First-principles data

- Co2Fe7 (P-31m, #162): r2SCAN+SOC DOS within ~0.2 eV of EF 1.547 states/eV per atom